Compound  Space group  Theory  D_calc [g cm⁻³]  avg. NN distance rNN [Å]  Lattice parameter along the a axis [Å]  c [Å]  Average distance from the S site to its 6 nearest neighbors [Å]
O6SW  P4/mmm  PBEsol  5.391  1.760  3.700  7.018  1.770